amorphous InGaZnO4 surface with 6.9 OH groups per nm², band of the Ga-O stretch of O bonded to Ga and Mo (mixed with the Mo-O stretch of O bonded to Ga and Mo; one mode per cell) at the reacting site after the step O-MoO2Cl* + H2O → O-MoO2(OH)* + HCl (earlier: MoO2Cl2 binds at O-H and loses Cl as HCl), in-plane cell area of 1.2 nm²
functional: rev-vdW-DF2
remark: one small patch, and a learned potential made the glass; the product may have lower forms
average interatomic distance in the bonds that stretch: 1.856 Å

hydroxyl-terminated monoclinic HfO2(-111) with 2.3 terminal and 2.3 bridged OH per nm², band of the Hf-O stretch of OH bonded to Al and Hf (one mode per cell) at the reacting site after the step O-H* + AlEt3 → O-AlEt2* + C2H6, in-plane cell area of 1.3 nm²
functional: r2SCAN+rVV10
remark: the product may have lower forms
average interatomic distance in the bonds that stretch: 2.153 Å
Cartesian force constant of the bonded pair projected onto the bond axis: 6.3 eV/Å²
contrib. of named motion to band: 60 %

(0001)-oriented β-Si3N4 with 6.0 NH2 and 6.0 NH surface species per nm², band of the antisymmetric N-H stretch of weakly hydrogen-bonded NH2 bonded to Hf and Si (the higher in wavenumber of 2 such; one mode per cell) at the reacting site after the step N-H* + N-Hf(NH2)3* → (N)2Hf(NH2)2* + NH3 (earlier: HfCl4 binds at N-H and loses Cl as HCl, then NH3 replaces the grafted group's Cl with NH2, releasing HCl (three times)), in-plane cell area of 1.5 nm²
functional: PBEsol
remark: the product may have lower forms
average interatomic distance in the bonds that stretch: 1.024 Å

(101)-oriented alpha-cristobalite SiO2 with 4.9 Q3 Si-OH surface sites per nm², band of the O-C stretch of CH3 bonded to O (mixed with the Hf-O stretch of O bonded to C and Hf; the higher in wavenumber of 2 such; one mode per cell) at the reacting site after the step O-Hf(OMe)3* + H2O → O-Hf(OH)(OMe)2* + MeOH (earlier: Hf(OMe)4 monomer binds at O-H and loses OMe as MeOH), in-plane cell area of 1.6 nm²
functional: rev-vdW-DF2
remark: the product may have lower forms
average interatomic distance in the bonds that stretch: 1.404 Å

bare Si(001)-2×1, band of the Si-H stretch of SiH bonded to Ge and two Si (one mode per cell) at the reacting site after the step SiHCl3(g) → SiCl3* + H* (at the two atoms of one dimer (bare Si and bare Ge)), in-plane cell area of 2.4 nm²
functional: rev-vdW-DF2
remark: the product may have lower forms
average interatomic distance in the bonds that stretch: 1.504 Å

uncovered (111) face of rhodium, band of the Mo-F stretch of F bonded to Mo and Rh (the higher in wavenumber of 2 such; one mode per cell) at the reacting site after the step MoF6 → MoF5* + F*, in-plane cell area of 1.0 nm²
functional: PBEsol
remark: the product may have lower forms
average interatomic distance in the bonds that stretch: 1.938 Å

uncovered (110) face of molybdenum, band of the symmetric C-H stretch of CH3 bonded to three Mo (one mode per cell) at the reacting site before the step Me* → CH2* + H* (earlier: Me is adsorbed alone), in-plane cell area of 1.1 nm²
functional: rev-vdW-DF2
average interatomic distance in the bonds that stretch: 1.130 Å

uncovered (0001) face of ruthenium, band of the symmetric C-H stretch of CH2 bonded to C and three Ru (one mode per cell) at the reacting site after the step ZnEt* → Zn* + Et* (earlier: ZnEt2 dissociates at its bond to Et), in-plane cell area of 1.0 nm²
functional: r2SCAN+rVV10
remark: the product may have lower forms
average interatomic distance in the bonds that stretch: 1.154 Å
Cartesian force constant of the bonded pair projected onto the bond axis: 17.0 eV/Å²

hydroxyl-covered (0001) face of alpha-Al2O3 with 15.3 bridged OH groups/nm², band of the antisymmetric Si-C stretch of CH3 bonded to Si (mixed with the Al-O stretch of OH bonded to two Al; rock of CH3 bonded to Si; 2 modes per cell) at the reacting site before the step O-SiMe3* + TiCl4 → O-TiCl3* + SiMe3Cl (earlier: SiMe3(NMe2) binds at O-H and loses NMe2 as HNMe2), in-plane cell area of 1.4 nm²
functional: r2SCAN+rVV10
average interatomic distance in the bonds that stretch: 1.881 Å
Cartesian force constant of the bonded pair projected onto the bond axis: 13.8 eV/Å²
contrib. of named motion to band: 42 %

bare Al(111), band of the symmetric N-C stretch of CH3 bonded to N (one mode per cell) at the reacting site after the step SiMe3* → SiMe2* + Me* (earlier: SiMe3(NMe2) dissociates at its bond to NMe2), 1.1 nm² cell
functional: rev-vdW-DF2
remark: the product may have lower forms
average interatomic distance in the bonds that stretch: 1.482 Å

AlN(10-10), with one OH on each top Al and one H on each top N, band of the symmetric C-H stretch of CH3 bonded to N (5 modes per cell) at the reacting site after the step O-H* + Hf(NMe2)4 → O-Hf(NMe2)3* + HNMe2, 0.9 nm² cell
functional: r2SCAN+rVV10
remark: the product may have lower forms
average interatomic distance in the bonds that stretch: 1.104 Å

zinc-blende ZnS(110) slab bearing two intact H2S, one SH and one H for every three surface Zn atoms, band of the S-H stretch of weakly hydrogen-bonded SH2 bonded to Zn (the higher in wavenumber of 2 such; one mode per cell) at the reacting site before the step S-H* + HfCl4 → S-HfCl3* + HCl, in-plane cell area of 1.2 nm²
functional: PBEsol
average interatomic distance in the bonds that stretch: 1.384 Å

Si0.5Ge0.5(100) bearing OH at the Si end and H at the Ge end of each dimer, zigzagging along the dimer row, band of the antisymmetric Hf-N stretch of N bonded to two C and Hf (mixed with the rock of CH3 bonded to N; symmetric N-C stretch of CH3 bonded to N; 2 modes per cell) at the reacting site after the step O-H* + Hf(NMe2)4 → O-Hf(NMe2)3* + HNMe2, in-plane cell area of 1.2 nm²
functional: PBEsol
remark: one random arrangement of the alloy; the product may have lower forms
average interatomic distance in the bonds that stretch: 2.020 Å

uncovered (111) face of nickel, band of the antisymmetric Mo-O stretch of O bonded to Mo and Ni (one mode per cell) at the reacting site after the step MoO2Cl2 → MoO2Cl* + Cl*, in-plane cell area of 0.8 nm²
functional: rev-vdW-DF2
remark: the product may have lower forms
average interatomic distance in the bonds that stretch: 1.765 Å

clean p(2×2)-reconstructed Ge(100) surface with asymmetric dimers, band of the antisymmetric C-H stretch of CH3 bonded to N (2 modes per cell) at the reacting site after the step SiMe3(NMe2) → SiMe3* + NMe2*, in-plane cell area of 1.3 nm²
functional: PBEsol
remark: the product may have lower forms
average interatomic distance in the bonds that stretch: 1.106 Å